compound; system; method; refractive index at 589 nm; birefringence at 589 nm
calcite-type aluminum orthoborate; gap: HSE06, wavelength: 589, thickness: 500; r²SCAN with independent particles and HSE06's gap, at 589 nm; 1.72; 0.069